{"compound": "gas-phase reaction Rh(MeCp)(C2H4)2 + NH3 → Rh(NH2)(C2H4)2 + MeCpH", "method": "ωB97M(2)//PBE0-D3(BJ)", "remark": "not checked against measurements; the saddle lies below the separated products; the barrier from the reactants' complex may be much higher", "activation enthalpy at 298 K (one step, from separated reactants) [kJ/mol]": 175.5}
{"compound": "gas-phase reaction Si(OtBu)4 + NH3 → Si(NH2)(OtBu)3 + tBuOH", "method": "ωB97M(2)//PBE0-D3(BJ)", "remark": "not checked against measurements; the barrier from the reactants' complex may be much higher", "activation enthalpy at 298 K (one step, from separated reactants) [kJ/mol]": 167.2}
{"compound": "bimolecular gas-phase abstraction step SiH3 + IrCl3 → SiH3Cl + IrCl2", "method": "r²SCAN-D4//ωB97X-D3(BJ)", "remark": "the same calculation in ωB97M-V missed its lab check on activation energies; strong spin-orbit coupling is left out", "activation enthalpy at 298 K (from separated reactants, quartet path) [kJ/mol]": -183.4}
{"compound": "the gas-phase reaction IrO2 → Ir + O2", "method": "ωB97M(2)//PBE0-D3(BJ)", "remark": "the same calculation in ωB97M-V missed its lab check on main-group barriers; the saddle lies below the separated products; far from the other functionals", "activation enthalpy at 298 K (one step) [kJ/mol]": 491.4}